compound  space group  case  functional  remark  result
AlI3* → AlI2* + I* on the Al-terminated Al3Ta(110) surface  -  -  harmonic transition-state theory on r2SCAN+rVV10//rev-vdW-DF2  the same calculation in rev-vdW-DF2 missed its lab check on barriers  log10 of the rate constant of the forward reaction in s⁻¹ at 200 °C 8.5; log10 of the rate constant of the forward reaction in s⁻¹ at 300 °C 9.1; log10 of the rate constant of the forward reaction in s⁻¹ at 400 °C 9.6; log10 of the backward rate constant in site⁻¹ s⁻¹ at 300 °C and unit coverages 11.4; log10 of the reaction probability per gas-surface collision at 300 °C 0.0
an isolated pair of neutral H and Ti atoms  -  lowest electronic state found, spin-unrestricted  scalar-relativistic r2SCAN  -  N↑ − N↓ at 1.4 Å separation 3
clean Si(001)-2×1 (4-dimer supercell)  -  reaction AsH3(g) → AsH2* + H* (dissociative adsorption) at the two atoms of one dimer (bare Si and bare Si), 1.18 nm² slab cell  transition-state theory on rev-vdW-DF2//r2SCAN+rVV10  r2SCAN+rVV10 missed its lab check on barriers  lg(r/s⁻¹) per free surface site, gas → TS, 1 Torr, 400 °C 4.2; lg(r/s⁻¹) per free surface site, gas → TS, 1 Torr, 600 °C 3.8; lg(r/s⁻¹) per free surface site, gas → TS, 1 Torr, 800 °C 3.7; lg(r/s⁻¹) per free surface site, gas → TS, 1 Torr, 1000 °C 3.6; log₁₀ of the first-order rate constant for reaction from the adsorbed state, in s⁻¹, at 400 °C 8.9; log₁₀ of the first-order rate constant for reaction from the adsorbed state, in s⁻¹, at 600 °C 9.8
bare Mo(110)  -  surface Mo atom (bonded to 10 Mo, and to 3 C of the adsorbate; level with the adsorbate-free surface's top heavy atom) beside intact adsorbed aniline, coverage 0.89 per nm²  r2SCAN on r2SCAN+rVV10 geometries  -  ground-state Bader charge of Mo 0.27 e; QTAIM charge of Mo in the presence of the core hole, including the hole's charge -0.19 e
hexagonal tantalum mononitride (TaN)  P-6m2  WC-type, [0001] tension under a constant hydrostatic tensile stress of 2 GPa, other stress components relaxed, stress and strain relative to the hydrostatic state  r2SCAN meta-GGA  -  volumetric strain at a tensile strain of 15% 11.5 %
Al2O3 on (0001)-oriented GaN  -  O atom (bonded to 3 Al at 1.81 to 1.85 Å; 2.6 Å from the defect's centre; 5.0 Å into the amorphous Al2O3 from the interface at the Ga face (0001) of GaN) at an O vacancy (charge +2; 3.6 Å into the amorphous Al2O3 from the interface at the Ga face (0001) of GaN) in a stack  PBEsol ΔSCF on HSE06 geometries  atoms' shifts narrowly missed their lab check; one small model of the interface; the glass has partly ordered; includes a wider rearrangement of the stack  O 1s chemical shift relative to the same atom in the absence of the defect 1.30 eV; initial-state part of the defect-induced O 1s BE shift (same atom, with vs. without the defect) 1.33 eV; O 1s chemical shift due to final-state effects, relative to the same atom in the defect-free system -0.03 eV
beta-silicon nitride  -  (Al_Si–O_i) defect complex, charge state -1  r2SCAN meta-GGA  -  Bader charge on a single Si atom at 3.0 Å from the defect centre 3.08 e; average net Bader charge of 2 silicon atoms at a distance of 3.1 Å from the defect centre 3.09 e; average net Bader charge of 2 nitrogen atoms at a distance of 3.4 Å from the defect centre -2.31 e; Bader charge on a single Si atom at 3.7 Å from the defect centre 3.09 e
otherwise H-covered Si(110)  -  reaction Ge2H5* → GeH* + GeH4(g) (elimination from an adsorbed fragment; the group's GeH3 leaves with one of its own H atoms) at two bonded surface atoms (Ge-Ge2H5 and Ge-H), 1.25 nm² cell  RPBE//r2SCAN+rVV10  not checked against measurements  reaction energy to the separated products 1.06 eV